DFT results

[DFT-r2SCAN] ScAgIn (space group P63/mmc): EFG tensor eigenvalue Vzz for In = 18.1 ×10²¹ V/m², electric field gradient asymmetry η at the indium nucleus = 0.00, In quadrupolar coupling magnitude = 339 MHz, max. NQR freq. (In) = 56.5 MHz
[r²SCAN+U+rVV10] monoclinic Ca2PbFeCl8 (space group No. 10): EFG tensor eigenvalue Vzz for Ca = -0.67 ×10²¹ V/m², electric field gradient asymmetry η at the calcium nucleus = 0.79, Ca quadrupolar coupling magnitude = 0.666 MHz, max. NQR freq. (Ca) = 0.133 MHz, EFG tensor eigenvalue Vzz for Pb = 10.3 ×10²¹ V/m², electric field gradient asymmetry η at the lead nucleus = 0.33
[r²SCAN+U] trigonal CeAgMnF6 (space group No. 163): EFG tensor eigenvalue Vzz for Ag = 4.37 ×10²¹ V/m², electric field gradient asymmetry η at the silver nucleus = 0.00, EFG tensor eigenvalue Vzz for Mn = 2.86 ×10²¹ V/m², electric field gradient asymmetry η at the manganese nucleus = 0.00, Mn quadrupolar coupling magnitude = 22.8 MHz, max. NQR freq. (Mn) = 6.84 MHz
[DFT-r2SCAN] VRh2Pd (space group P4/mmm): EFG tensor eigenvalue Vzz for Pd = -2.61 ×10²¹ V/m², electric field gradient asymmetry η at the palladium nucleus = 0.00, Pd quadrupolar coupling magnitude = 41.7 MHz, max. NQR freq. (Pd) = 12.5 MHz
[DFT-r2SCAN] orthorhombic Ti2AlSn3 (space group No. 38): EFG tensor eigenvalue Vzz for Al = -0.94 ×10²¹ V/m², electric field gradient asymmetry η at the aluminum nucleus = 0.04, Al quadrupolar coupling magnitude = 3.33 MHz, max. NQR freq. (Al) = 0.998 MHz
[DFT-r2SCAN] SrIn2Al2 (space group I4/mmm): EFG tensor eigenvalue Vzz for Sr = 1.72 ×10²¹ V/m², electric field gradient asymmetry η at the strontium nucleus = 0.00, Sr quadrupolar coupling magnitude = 12.7 MHz, max. NQR freq. (Sr) = 2.11 MHz, EFG tensor eigenvalue Vzz for In = -10.1 ×10²¹ V/m², electric field gradient asymmetry η at the indium nucleus = 0.00
[DFT-r2SCAN] Sc4Pt2In (space group P63/mmc): EFG tensor eigenvalue Vzz for In = 20.1 ×10²¹ V/m², electric field gradient asymmetry η at the indium nucleus = 0.00, In quadrupolar coupling magnitude = 374 MHz, max. NQR freq. (In) = 62.4 MHz
[r²SCAN+U] Bi2CuVO7 (space group P-1): EFG tensor eigenvalue Vzz for V = -3.02 ×10²¹ V/m², electric field gradient asymmetry η at the vanadium nucleus = 0.43, V quadrupolar coupling magnitude = 3.80 MHz, max. NQR freq. (V) = 0.798 MHz
[DFT-r2SCAN] Ba2CdB6O12 (space group R-3): EFG tensor eigenvalue Vzz for Ba = 9.22 ×10²¹ V/m², electric field gradient asymmetry η at the barium nucleus = 0.00, Ba quadrupolar coupling magnitude = 52.6 MHz, max. NQR freq. (Ba) = 26.3 MHz, EFG tensor eigenvalue Vzz for Cd = -4.87 ×10²¹ V/m², electric field gradient asymmetry η at the cadmium nucleus = 0.00
[r²SCAN+U] orthorhombic GaVO3 (space group No. 62): EFG tensor eigenvalue Vzz for Ga = 6.75 ×10²¹ V/m², electric field gradient asymmetry η at the gallium nucleus = 0.98, Ga quadrupolar coupling magnitude = 27.9 MHz, max. NQR freq. (Ga) = 16.0 MHz, EFG tensor eigenvalue Vzz for V = 4.62 ×10²¹ V/m², electric field gradient asymmetry η at the vanadium nucleus = 0.67
[DFT-r2SCAN] tetragonal Y3Si2 (space group No. 127): EFG tensor eigenvalue Vzz for Si = 2.92 ×10²¹ V/m², electric field gradient asymmetry η at the silicon nucleus = 0.34
[DFT-r2SCAN] tetragonal PdSb2O6 (space group No. 136): EFG tensor eigenvalue Vzz for Sb = -3.70 ×10²¹ V/m², electric field gradient asymmetry η at the antimony nucleus = 0.04, Sb quadrupolar coupling magnitude = 48.6 MHz, max. NQR freq. (Sb) = 14.6 MHz
[DFT-r2SCAN] orthorhombic TaAl (space group No. 65): EFG tensor eigenvalue Vzz for Ta = 18.0 ×10²¹ V/m², electric field gradient asymmetry η at the tantalum nucleus = 0.19, Ta quadrupolar coupling magnitude = 1382 MHz, max. NQR freq. (Ta) = 295 MHz, EFG tensor eigenvalue Vzz for Al = -2.65 ×10²¹ V/m², electric field gradient asymmetry η at the aluminum nucleus = 0.14
[DFT-r2SCAN] tetragonal CaMg6Zr (space group No. 123): EFG tensor eigenvalue Vzz for Ca = -0.65 ×10²¹ V/m², electric field gradient asymmetry η at the calcium nucleus = 0.00, Ca quadrupolar coupling magnitude = 0.643 MHz, max. NQR freq. (Ca) = 0.138 MHz, EFG tensor eigenvalue Vzz for Zr = 1.70 ×10²¹ V/m², electric field gradient asymmetry η at the zirconium nucleus = 0.00
[DFT-r2SCAN] monoclinic La3Ni4Al2 (space group No. 12): EFG tensor eigenvalue Vzz for Al = 3.01 ×10²¹ V/m², electric field gradient asymmetry η at the aluminum nucleus = 0.33, Al quadrupolar coupling magnitude = 10.7 MHz, max. NQR freq. (Al) = 3.14 MHz
[r²SCAN+rVV10] C10H8ClMnN3O2 (space group P-1): EFG tensor eigenvalue Vzz for Mn = 2.64 ×10²¹ V/m², electric field gradient asymmetry η at the manganese nucleus = 0.41, Mn quadrupolar coupling magnitude = 21.0 MHz, max. NQR freq. (Mn) = 6.12 MHz, EFG tensor eigenvalue Vzz for Cl = -4.94 ×10²¹ V/m², electric field gradient asymmetry η at the chlorine nucleus = 0.23
[DFT-r2SCAN] monoclinic AgRuF5 (space group No. 15): EFG tensor eigenvalue Vzz for Ag = 1.50 ×10²¹ V/m², electric field gradient asymmetry η at the silver nucleus = 0.29, EFG tensor eigenvalue Vzz for Ru = -14.5 ×10²¹ V/m², electric field gradient asymmetry η at the ruthenium nucleus = 0.61, Ru quadrupolar coupling magnitude = 161 MHz, max. NQR freq. (Ru) = 45.5 MHz
[DFT-r2SCAN] orthorhombic MnFeB2 (space group No. 31): EFG tensor eigenvalue Vzz for Mn = 1.76 ×10²¹ V/m², electric field gradient asymmetry η at the manganese nucleus = 0.52, Mn quadrupolar coupling magnitude = 14.1 MHz, max. NQR freq. (Mn) = 4.02 MHz, EFG tensor eigenvalue Vzz for Fe = 1.16 ×10²¹ V/m², electric field gradient asymmetry η at the iron nucleus = 0.75
[r²SCAN+U] triclinic MgV2O2(PO4)2 (space group No. 1): EFG tensor eigenvalue Vzz for Mg = 2.15 ×10²¹ V/m², electric field gradient asymmetry η at the magnesium nucleus = 0.93, Mg quadrupolar coupling magnitude = 10.4 MHz, max. NQR freq. (Mg) = 2.77 MHz
[DFT-r2SCAN] orthorhombic Ca5Ni (space group No. 62): EFG tensor eigenvalue Vzz for Ni = -2.05 ×10²¹ V/m², electric field gradient asymmetry η at the nickel nucleus = 0.64, Ni quadrupolar coupling magnitude = 8.04 MHz, max. NQR freq. (Ni) = 4.29 MHz
[r²SCAN+rVV10] tetragonal RbKEu2Bi2 (space group No. 99): EFG tensor eigenvalue Vzz for Rb = 0.136 ×10²¹ V/m², electric field gradient asymmetry η at the rubidium nucleus = 0.00, Rb quadrupolar coupling magnitude = 0.440 MHz, max. NQR freq. (Rb) = 0.220 MHz, EFG tensor eigenvalue Vzz for K = -0.30 ×10²¹ V/m², electric field gradient asymmetry η at the potassium nucleus = 0.00
[DFT-r2SCAN] monoclinic Ca3Pd2Ga4 (space group No. 12): EFG tensor eigenvalue Vzz for Pd = -4.78 ×10²¹ V/m², electric field gradient asymmetry η at the palladium nucleus = 0.28, Pd quadrupolar coupling magnitude = 76.2 MHz, max. NQR freq. (Pd) = 22.5 MHz
[DFT-r2SCAN] rhombohedral Sc2Cu2Zn15 (space group No. 166): EFG tensor eigenvalue Vzz for Sc = -0.15 ×10²¹ V/m², electric field gradient asymmetry η at the scandium nucleus = 0.00, Sc quadrupolar coupling magnitude = 0.779 MHz, max. NQR freq. (Sc) = 0.167 MHz, EFG tensor eigenvalue Vzz for Cu = -1.51 ×10²¹ V/m², electric field gradient asymmetry η at the copper nucleus = 0.00
[DFT-r2SCAN] tetragonal La2YCo2B2N3 (space group No. 139): EFG tensor eigenvalue Vzz for La = -1.14 ×10²¹ V/m², electric field gradient asymmetry η at the lanthanum nucleus = 0.00, La quadrupolar coupling magnitude = 5.69 MHz, max. NQR freq. (La) = 1.22 MHz, EFG tensor eigenvalue Vzz for Y = -5.80 ×10²¹ V/m², electric field gradient asymmetry η at the yttrium nucleus = 0.00
[DFT-r2SCAN] tetragonal Ti3TaIn2 (space group No. 123): EFG tensor eigenvalue Vzz for Ta = 26.9 ×10²¹ V/m², electric field gradient asymmetry η at the tantalum nucleus = 0.00, Ta quadrupolar coupling magnitude = 2062 MHz, max. NQR freq. (Ta) = 442 MHz, EFG tensor eigenvalue Vzz for In = -6.98 ×10²¹ V/m², electric field gradient asymmetry η at the indium nucleus = 0.00
[r²SCAN+U] RbCdPuBr6 (space group P-31c): EFG tensor eigenvalue Vzz for Br = -12.7 ×10²¹ V/m², electric field gradient asymmetry η at the bromine nucleus = 0.58, Br quadrupolar coupling magnitude = 94.7 MHz, max. NQR freq. (Br) = 49.9 MHz
[r²SCAN+rVV10] KNbS4 (space group C2/c): EFG tensor eigenvalue Vzz for K = -0.92 ×10²¹ V/m², electric field gradient asymmetry η at the potassium nucleus = 0.34, K quadrupolar coupling magnitude = 1.34 MHz, max. NQR freq. (K) = 0.680 MHz, EFG tensor eigenvalue Vzz for Nb = 7.62 ×10²¹ V/m², electric field gradient asymmetry η at the niobium nucleus = 0.95
[DFT-r2SCAN] PdVS2 (space group R-3m): EFG tensor eigenvalue Vzz for V = -5.59 ×10²¹ V/m², electric field gradient asymmetry η at the vanadium nucleus = 0.31, V quadrupolar coupling magnitude = 7.03 MHz, max. NQR freq. (V) = 1.49 MHz, EFG tensor eigenvalue Vzz for S = 1.33 ×10²¹ V/m², electric field gradient asymmetry η at the sulfur nucleus = 0.10
[DFT-r2SCAN] hexagonal Ta6NiAl2 (space group No. 189): EFG tensor eigenvalue Vzz for Ni = -0.13 ×10²¹ V/m², electric field gradient asymmetry η at the nickel nucleus = 0.00, Ni quadrupolar coupling magnitude = 0.500 MHz, max. NQR freq. (Ni) = 0.250 MHz, EFG tensor eigenvalue Vzz for Al = 2.17 ×10²¹ V/m², electric field gradient asymmetry η at the aluminum nucleus = 0.00
[DFT-r2SCAN] Mg3Ag2Ga (space group P4/mmm): EFG tensor eigenvalue Vzz for Ag = 0.22 ×10²¹ V/m², electric field gradient asymmetry η at the silver nucleus = 0.00, EFG tensor eigenvalue Vzz for Ga = -1.32 ×10²¹ V/m², electric field gradient asymmetry η at the gallium nucleus = 0.00, Ga quadrupolar coupling magnitude = 5.45 MHz, max. NQR freq. (Ga) = 2.73 MHz
[DFT-r2SCAN] orthorhombic Ga5Ge (space group No. 65): EFG tensor eigenvalue Vzz for Ge = 4.12 ×10²¹ V/m², electric field gradient asymmetry η at the germanium nucleus = 0.05, Ge quadrupolar coupling magnitude = 19.5 MHz, max. NQR freq. (Ge) = 3.25 MHz
[DFT-r2SCAN] orthorhombic Zr3FeB7 (space group No. 63): EFG tensor eigenvalue Vzz for Fe = -1.12 ×10²¹ V/m², electric field gradient asymmetry η at the iron nucleus = 0.65